Simulation summary

Q: What does HSE give for a titanium substitutional on zinc in Zn2SnO4 (dizinc stannate) [P4_122] (Wyckoff 4a site, 6-fold coordinated by O, mean neighbour distance 2.13 Å) (remark: a lower state may be missing; a further charge may be stable; this method missed its lab check)?
A: The lowest stable charge state is 0.00 e.

Task: estimate the r2SCAN+rVV10 result for the reaction O-H* + WCl6 → O-WCl5* + HCl (first ligand exchange) on hydroxylated α-Al2O3(0001), with 15.3 bridging OH per nm² (1.37 nm² cell) (remark: this method missed its lab check on barriers; a higher saddle may lie on the way; other bonds change too; the saddle covers only a later part of the step).
Answer: overall ΔE‡ including the desorption step (greatest rise from any state to any that follows it) 0.52 eV

Task: estimate the rev-vdW-DF2//r2SCAN+rVV10 result for the reaction O-H* + GaMe3 → O-GaMe2* + CH4 (first ligand exchange) on hydroxylated wurtzite ZnO(10-10) with 3.0 terminal OH, 3.0 bridging OH and 3.0 H2O per nm² (A = 1.34 nm² per surface cell) (remark: not checked against measurements).
Answer: E_ads before reaction (negative = bound) -0.75 eV, E(separated products) − E(separated reactants) -1.89 eV, pre-desorption reaction energy, from separated reactants to adsorbed products -2.07 eV and ΔE_des of the gaseous product 0.18 eV

Q: What does r2SCAN+rVV10 on rescaled rev-vdW-DF2 geometries give for substitutional Nb at the Si site 2.1 Å below the Sc-terminated ScSi(010) surface (c shortest, b longest axis, Nb relaxes away from the substitutional position) (remark: the same calculation in rev-vdW-DF2 missed its lab check on pure metals; a host atom moved far off its site)?
A: The formation energy of substitutional Nb on the Si site (referenced to the elemental solids) is 3.12 eV and the energy change on moving the impurity to this site from an equivalent site 5.4 Å below the surface is -0.77 eV.

Q: What does r²SCAN give for a single Cl atom inserted into amorphous Mo2C (mean across supercells, equilibrium occupancy θ = 0.5 at the most stable site, ideal Cl2 gas) (remark: not checked against measurements; a site's energy may be too low, if the glass itself settled; a most stable site has a host atom moved to another place, and a lower one may have been missed; the glass itself settled at a site, which makes this unsure; a learned potential made the glass)?
A: The log₁₀(p/bar) of the gas at 25 °C is 37.7, the log₁₀(p/bar) of the gas at 100 °C is 32.1 and the log₁₀(p/bar) of the gas at 400 °C is 22.0.

Q: What does HSE give for interstitial H near the interface of pseudomorphic In0.5Ga0.5P on GaAs(001) (5.3 Å into the In0.5Ga0.5P from interface 1, bonded to 1 P at charge +1, bonded to 1 Ga at charge -1) (remark: one site in one model; this method missed its lab check)?
A: The isotropic In-115 hyperfine coupling constant of the atom with the largest spin density, charge state 0 is 2668.2 MHz.

Task: estimate the LAK on r2SCAN geometries result for an In atom (bonded to 5 O; to 6 O without the defect; 2.89 Å from the defect) at an O vacancy holding one H (charge +1; as H on metal; the missing O was bonded to 3 In; nearest metals In at 2.1 Å, In at 2.2 Å, In at 2.9 Å, In at 3.7 Å and In at 3.7 Å) in a-InGaZnO (In:Ga:Zn = 4:1:1) (remark: such values missed their lab check, which had only other elements; a learned potential made the glass).
Answer: ¹¹⁵In quadrupolar coupling constant C_Q -274 MHz

Q: What does PBEsol ΔSCF on r2SCAN+rVV10 geometries give for a Mo atom (in ClMoO2; bonded to 2 O and Cl, and to Si of the surface) of reacted MoO2Cl2 (split into ClMoO2 (on Si) and Cl (on Si)) on bare Si(111), with adatoms and rest atoms (2×2) (areal coverage of 0.65 per square nanometer) (remark: its lab check passed, but had no case like this; the real surface's full reconstruction is left out; its calibration, in a metal, may not carry over; other products may be lower; less sure, as electrons probably drifted into a level that the hole pulls down; about the mean of a spin-split line; less sure for a transition metal in a compound)?
A: The Mo 3d5/2 core-level binding energy (CLBE, from the surface's pre-adsorption vacuum level, aligned to one measured peak) is 233.76 eV.